| formula | space group | case | functional | remark | result |
|---|---|---|---|---|---|
| MgSnZn2O4 | Pmm2 | - | HSE06+D3(BJ) | - | computed widest band gap in the vicinity of the Fermi level 2.090 eV; computed ε(lowest unoccupied) − ε(highest occupied) 2.090 eV |
| tetragonal AlRh₆V | P4/mmm, No. 123 | copper-for-rhodium substitution (site 2 of 2), 1 in 24 | r2SCAN | - | cell parameter a 5.341 Å; cell parameter along the c axis 3.781 Å; average distance from the dopant site to its 12 nearest neighbors 2.666 Å; ΔV/V (per-atom volumes) -0.399 % |
| InBNP | Cm | - | HSE06 | doubtful: it includes the strain energy of another functional's geometry | formation energy from the elements 0.19 eV atom⁻¹ |
| monoclinic PdNiCo₈Fe₃ | Cm, No. 8 | - | r2SCAN | doubtful: it includes the strain energy of another functional's geometry | formation energy from the elements -0.01 eV atom⁻¹ |
| monoclinic Ni₂MnRhSe₈ | C2/m, No. 12 | - | rVV10 | not the ground state | magnetization M 0.22 μ_B/atom |
| monoclinic PtNi₂F₈(1 0 0) surface | C2/m, No. 12 | 9.2 Å film | PBEsol | not the ground state | CBM depth below vacuum 6.64 eV |
| orthorhombic Al₃ZnLi₂Ni₃Sc₃ | Imm2, No. 44 | - | optB88-vdW | doubtful: it includes the strain energy of another functional's geometry | mixing energy relative to ScNiZnAl and ScNiLiAl in the F-43m structure -6.986 meV per atom |
| triclinic Bi₂HgSn₂(0 0 1) surface | P-1, No. 2 | 11.5 Å film | HSE12 | - | density of states within about 0.2 eV of the Fermi energy 0.449 states/eV per atom |
| monoclinic NpSeO₅ | P2₁/m, No. 11 | two-dimensional crystal, 1 layer | MACE-MPA-0+D3(BJ) (machine-learned potential) | - | energy of cleavage 0.49 J m-2 |
| triclinic GaAg₂PdF₆ | P-1, No. 2 | neutral antisite palladium on the silver sublattice, 30-atom cell, from the pure elements | PBEsol | - | defect formation enthalpy ΔH_f 1.11 eV |
| scheelite gadolinium orthoniobate | - | - | PET-OMat-S (machine-learned potential) | - | cell volume per atom 13.2 Å3/atom |
| cubic NiAuSb(1 1 0) surface | F-43m, No. 216 | 8.5 Å film | MS-B86bl | - | WF 4.64 eV |